Calculated properties

Calculations on the (110) surface of Fe3Ir [P4/mmm] (ending in FeIr over 2 Fe and, on the other side, ending in 2 Fe over FeIr) with r²SCAN yield a mean surface energy γ of 2.76 J/m2 and a mean tensile surface stress averaged over in-plane directions of 2.6 N/m. With r2SCAN+rVV10 with HSE06 band edges, we obtain for P substituting for S in 1T-ZrS2 [P-3m1] (at the defect's most favorable μ limit) a defect formation energy ΔHD,q (q = +3, EF = EV) of -1.40 eV, a defect formation energy ΔHD,q (q = 0, EF = EV) of 2.04 eV and a defect formation energy ΔHD,q (q = -1, EF = EV) of 2.61 eV.